First-principles data

formula & symmetry & case & method & remark & effective mass of electrons [m_0] & measured \\
\hline
AlN$_2$Sc & R3m, No. 160 & +1.5% isotropic strain within the (10$\bar{1}$0) plane & mBJ & doubtful: the k-points may have missed a band edge, or a crossing of bands & 1.71 & - \\
Ti2Pt2GeSi & P-4m2 & - & LDA & doubtful & 0.52 & - \\
HgZnPt2F12 & P-1 & - & PBE & doubtful & 2.62 & - \\
ferroelectric orthorhombic hafnium dioxide & - & - & SCAN & - & 1.97 & - \\
lead titanium oxide & Pm$\bar{3}$m, No. 221 & using the PbZrO$_3$ cell parameters & RPBE & doubtful & 0.77 & - \\
wurtzite cadmium(II) telluride & P6$_3$mc, No. 186 & +1% uniaxial deformation along [1$\bar{1}$00] & PBEsol & - & 0.06 & unstrained CdTe (F-43m): electron mass = 0.11 m_e (298 K) \\
Bi3AlO6 & R3 & - & LDA & - & 1.22 & - \\
O$_5$TiW & Pmm2, No. 25 & using the HfWO$_5$ cell parameters & PBE & - & 0.62 & - \\
Cl$_2$K$_2$Na$_2$O & I4/mmm, No. 139 & - & PBEsol & - & 0.44 & - \\
ScInSiGeO7 & C2 & C2 order with 100% unlike pairs & PBE & - & 0.43 & - \\
GeBi2Te4 & R-3m & at 3 GPa & PBE & - & 0.07 & - \\
AlB5N6 & P-62m & -1.5% uniaxial strain along [1-100] & GFN1-xTB (tight binding) & doubtful & 1.21 & - \\
MoTe$_4$W & - & freestanding sheet & GLLB-SC & - & 0.40 & - \\
beta-zinc diphosphide & - & - & PBE & - & 0.27 & - \\
GaIn$_2$LuO$_6$ & P$\bar{6}$m2, No. 187 & - & rVV10 & - & 0.19 & - \\
rutile TiO2 & P42/mnm & +1.5% biaxial strain in the (001) plane, other dimensions held & PBEsol & doubtful & 0.83 & unstrained TiO2 (anatase, I41/amd): electron mass = 1 m_e (smallest effective mass, slightly oxygen-deficient) \\
Al$_3$In$_2$N$_8$Y$_3$ & Cm, No. 8 & -2.4% isotropic strain within the (001) plane & PBEsol & doubtful & 0.46 & - \\
Ge2ScSbTe5 & Cm & - & PBE & doubtful: the gap is so narrow that the bands may be inverted & 0.12 & - \\
Ba2ZrSnO6 & Fm-3m & at 2 GPa & PBEsol & - & 0.46 & - \\
Hf$_2$O$_8$SiZr & I$\bar{4}$m2, No. 119 & using the Hf$_2$TiSiO$_8$ cell parameters & PBEsol & - & 0.63 & - \\
cubic perovskite PbSnO3 & Pm-3m & - & rSCAN & - & 0.25 & - \\
Be$_6$CaCdS$_8$ & P$\bar{4}$2m, No. 111 & - & r²SCAN & - & 0.56 & - \\
GaIn$_3$P$_4$ & R3m, No. 160 & -2.4% isotropic strain within the (0001) plane & PBEsol & - & 0.07 & - \\
caesium hydrogen sulfate & P2$_1$/c, No. 14 & -1.5% equibiaxial strain in (100), other strain components zero & PBE+D3(BJ) & - & 0.48 & - \\